Simulation summary

formula & method & remark & electronic reaction energy ΔE_r [eV] & ΔG at 200 °C with each gas at 1 bar [eV] & ΔG at 300 °C with each gas at 1 bar [eV] & ΔG at 400 °C with each gas at 1 bar [eV] \\
\hline
reaction HfCpCl3(g) + SiHCl3(g) + 5 H2(g) → HfSi(s) + 5/2 C2H4(g) + 6 HCl(g) & RPBE//rev-vdW-DF2 & this method missed its lab check, putting depositions too far uphill & 5.38 & 4.33 & 4.05 & 3.78 \\
reaction 1/8 [Al(N(CH3)2)3]2(g) + Cu(P(CH3)3)Cp(g) + 1/4 H2(g) → Cu(s) + 1/4 Al(N(CH3)2)2Cp(g) + 3/4 CpH(g) + P(CH3)3(g) + 1/4 CH3NCH2(g) & optB88-vdW//rev-vdW-DF2 & this method missed its lab check, putting depositions too far uphill & 0.21 & -0.46 & -0.58 & -0.71 \\
the reaction 5 Ti(C6H6)2(g) + 3 Si2H6(g) → Ti5Si3(s) + 10 C6H6(g) + 3 H2(g) + 3 SiH4(g) & r2SCAN+rVV10//rev-vdW-DF2 & this method missed its lab check, putting depositions too far uphill & -6.44 & -11.08 & -12.03 & -12.96 \\
reaction TiCpCl3(g) + 1/2 Si2Cl6(g) + 7/2 H2(g) → TiSi(s) + CpH(g) + 6 HCl(g) & RPBE//rev-vdW-DF2 & this method missed its lab check, putting depositions too far uphill & 4.92 & 3.47 & 3.16 & 2.87 \\